Calculated properties

r2SCAN meta-GGA run on a-InGaZnO4 (low density, 4.75 g/cc), O atom (bonded to 1 In, 1 Ga and 2 Zn at 1.88 to 2.42 Å), melt-quench model no. 2, without defects (remark: such values missed their lab check; a learned potential made the glass) finished: ¹⁷O C_Q = 2.66 MHz, electric field gradient asymmetry parameter = 0.74